Simulation summary

compound & symmetry & theory & result \\
\hline
Ti5Rh & P4/mmm & DFT (r2SCAN) & cell volume per atom 16 Å3/atom \\
Pd$_3$PtGe$_4$ & Pm & DFT (r2SCAN) & cell volume per atom 16 Å3/atom \\
C$_{16}$H$_{12}$Cl$_4$N$_2$ & P2$_1$/c & r²SCAN+rVV10 & average partial charge on carbon by Bader partitioning 0.16 e; average partial charge on hydrogen by Bader partitioning 0.07 e; average partial charge on nitrogen by Bader partitioning -1.25 e; average partial charge on chlorine by Bader partitioning -0.23 e \\
VFeRuGe & F-43m & DFT (r2SCAN) & d(log moment)/d(log volume) 2.10; B 209 GPa \\
La$_7$SbSe$_5$ & Cmcm & r²SCAN+rVV10 & electron occupation of the 5d subshell per lanthanum atom 2.2; band center ε_5d − E$_F$ of occupied La states -2.66 eV; electron occupation of the 4f subshell per lanthanum atom 0.2; band center ε_4f − E$_F$ of occupied La states -2.17 eV; electron occupation of the 5s subshell per antimony atom 1.5; band center ε_5s − E$_F$ of occupied Sb states -9.32 eV \\
CaIr$_2$In$_5$ & Immm & DFT (r2SCAN) & imaginary dielectric function ε$_2$ (interband only) at 0.5 eV 56; imaginary dielectric function ε$_2$ (interband only) at 0.75 eV 44; imaginary dielectric function ε$_2$ (interband only) at 1 eV 33; imaginary dielectric function ε$_2$ (interband only) at 1.25 eV 29; imaginary dielectric function ε$_2$ (interband only) at 1.5 eV 21; imaginary dielectric function ε$_2$ (interband only) at 2 eV 19 \\
YGa$_2$ & P6/mmm & DFT (r2SCAN) & electron occupation of the 4d subshell per yttrium atom 2.0; band center ε_4d − E$_F$ of occupied Y states -2.04 eV; electron occupation of the 4s subshell per gallium atom 0.9; band center ε_4s − E$_F$ of occupied Ga states -7.31 eV; electron occupation of the 4p subshell per gallium atom 2.4; band center ε_4p − E$_F$ of occupied Ga states -2.89 eV \\
TiSeS & P2$_1$/m & r²SCAN+rVV10 & cell volume per atom 21 Å3/atom \\
CaGe$_2$NbO$_7$ & C2 & DFT (r2SCAN) & electron occupation of the 4s subshell per germanium atom 0.5; normalized first moment of the occupied Ge 4s projected density of states about the VBM -10.42 eV; electron occupation of the 4p subshell per germanium atom 1.0; normalized first moment of the occupied Ge 4p projected density of states about the VBM -7.36 eV; electron occupation of the 4d subshell per niobium atom 2.8; normalized first moment of the occupied Nb 4d projected density of states about the VBM -5.07 eV \\
AgAu$_2$Sn$_2$ & Immm & DFT (r2SCAN) & cell volume per atom 23 Å3/atom \\
Ag$_2$InGaTe$_2$Se$_2$ & C2 & r²SCAN+rVV10 & normalized first moment of the occupied Ga 4s projected density of states about the VBM -7.33 eV; electron occupation of the 4p subshell per gallium atom 1.8; electron occupation of the 5s subshell per tellurium atom 1.7; normalized first moment of the occupied Te 5s projected density of states about the VBM -11.16 eV; electron occupation of the 5p subshell per tellurium atom 4.4; normalized first moment of the occupied Te 5p projected density of states about the VBM -2.52 eV \\
ZnIn$_3$Ga$_3$Ge$_2$ & P$\bar{6}$2m & DFT (r2SCAN) & E$_f$ 0.1 eV atom⁻¹ \\
Ni$_2$GaAl$_2$ & P$\bar{3}$m1 & DFT (r2SCAN) & elastic stiffness C11 262 GPa; elastic stiffness C12 100 GPa; elastic stiffness C13 74.1 GPa; elastic stiffness C33 305 GPa; elastic stiffness C44 99.5 GPa; elastic stiffness C14 -7.8 GPa \\
LuTiSi & P4/nmm & DFT (r2SCAN) & modulus of rigidity 63.6 GPa; E 158 GPa; ν 0.24; volumetric mass density 7.14 g/cm^3; B 102 GPa; elastic anisotropy (universal index) 0.92 \\
FeNiP$_4$ & P2/m & DFT (r2SCAN) & elastic stiffness C11 342 GPa; elastic stiffness C12 146 GPa; elastic stiffness C13 64.7 GPa; elastic stiffness C22 202 GPa; elastic stiffness C23 56.2 GPa; elastic stiffness C33 428 GPa \\
Ca$_8$BiAs$_5$ & I$\bar{4}$ & r²SCAN+rVV10 & electron occupation of the 4p subshell per arsenic atom 4.8; band center ε_4p − E$_F$ of occupied As states -1.33 eV \\